Calculated properties

We ran RPBE//rev-vdW-DF2 on the reaction TaI5* → TaI4* + I* on Si-terminated TaSi2(10-12) precovered with 3.9 N(CH3)2 per nm² (1.53 nm² cell) (remark: an adsorbed state may be short-lived; it may split as it lands; the surface itself rearranges) and found that its activation barrier relative to the adsorbed reactant is 1.52 eV. We ran r2SCAN+rVV10//rev-vdW-DF2 on F–P bond scission of PF* to F* + P* over the Al/Ru termination of RuAl(110) (remark: the same calculation in rev-vdW-DF2 missed its lab check; the slab's lower magnetic state isn't used) and found that its activation barrier relative to the adsorbed reactant is 0.10 eV.